DFT results

HSE06-D3(BJ)//r2SCAN+rVV10 predicts that HfCl4 adsorbed on OCH3-terminated α-cristobalite SiO2(101) (4.9 OCH3/nm²) (in-plane cell area 1.63 nm²) (remark: not checked against measurements) has a molecular adsorption energy (negative if bound) of -1.06 eV. optB88-vdW//r2SCAN+rVV10 gives H2 adsorbed on copper native-oxide model Cu2O(100) (5.6 bridging OH nm⁻²) with the O-MoO2Br* formed by O-H* + MoO2Br2 → O-MoO2Br* + HBr (in-plane cell area 1.43 nm²) (remark: not checked against measurements) a molecular adsorption energy (negative if bound) of -0.12 eV. HSE06-D3(BJ)//r2SCAN+rVV10 predicts that tetrakis(dimethylamido)hafnium adsorbed on a full inhibitor layer of (dimethylamino)trimethylsilane (bound by SiMe3(NMe2) → SiC3H9* + C2H6N*; 0.8 per nm²) on amorphous HfO2 with no terminating surface groups (in-plane cell area 1.19 nm²) (remark: not checked against measurements; one patch of a glass that a learned potential made) has a molecular adsorption energy (negative if bound) of -2.11 eV. r2SCAN+rVV10 predicts that bis(ethylcyclopentadienyl)ruthenium adsorbed on a full inhibitor layer of pyridine (bound by pyridine → pyridine*; 1.9 per nm²) on model Ru native oxide: disordered RuO2 overlayer on Ru(0001), 3.8 OH per nm² (in-plane cell area 1.57 nm²) (remark: not checked against measurements; one patch of a glass that a learned potential made; the reference layer relaxed to a lower form) has a molecular adsorption energy (negative if bound) of -1.17 eV. rev-vdW-DF2//r2SCAN+rVV10 predicts that H2 adsorbed on a full inhibitor layer of pyridine (bound by pyridine → C5H4N* + ½ H2; 4.6 per nm²) on bare (110) face of molybdenum (in-plane cell area 1.54 nm²) (remark: r2SCAN+rVV10 missed its lab check on layers' densities and losses) has a molecular adsorption energy (negative if bound) of -0.06 eV. rev-vdW-DF2//r2SCAN+rVV10 gives RuO4 adsorbed on a full inhibitor layer of (dimethylamino)dimethyl(octyl)silane (bound by SiMe2(nOct)(NMe2) → SiC12H28N* + ½ H2; 1.9 per nm²) on bare (0001) face of ruthenium (in-plane cell area 1.57 nm²) (remark: not checked against measurements; the adsorbed precursor is ionized, so this holds only at about one per cell; the inhibitors move aside, over an unknown barrier) a molecular adsorption energy (negative if bound) of -0.91 eV. rev-vdW-DF2//r2SCAN+rVV10 predicts that RuO4 adsorbed on Cu(100), with half a layer of Cl in fourfold hollows (c(2×2)) (1.01 nm² cell) (remark: not checked against measurements) has a molecular adsorption energy (negative if bound) of -0.26 eV. r2SCAN+rVV10 predicts that MoCl5 adsorbed on a full inhibitor layer of bis(dimethylamino)dimethylsilane (bound by SiMe2(NMe2)2 → SiC4H12N* + C2H6N*; 1.3 per nm²) on bare C54-phase TiSi2(001) (in-plane cell area 1.57 nm²) (remark: not checked against measurements; includes a rearrangement of the surface; the inhibitors move aside, over an unknown barrier; the slab has a lower form) has a molecular adsorption energy (negative if bound) of -5.96 eV.